{"compound": "a shorted capacitor of polar (Pca21) Hf0.5Zr0.5O2 (001) between RuAl(110) electrodes", "system": "8 cation planes thick, ordered alloy, CsCl-type RuAl strained to fit the film, abrupt single-domain model, polarization counted from cubic fluorite, with 1/2 O removed and 1/2 N added for each outermost cation at its top interface, polarized away from the top interface, at the interface that the polarization points toward", "method": "r2SCAN+rVV10", "remark": "not checked against measurements; the film reconstructed here", "interfacial Zr–Ru contact density (Zr in the film, Ru in the electrode) [per nm²]": 8.8, "closest Zr(film)···Ru(electrode) contact [angstrom]": 2.51, "average Zr(film)–Ru(electrode) bond length [angstrom]": 3.15, "interfacial Hf–Ru contact density (Hf in the film, Ru in the electrode) [per nm²]": 7.6, "closest Hf(film)···Ru(electrode) contact [angstrom]": 2.58, "average Hf(film)–Ru(electrode) bond length [angstrom]": 3.11}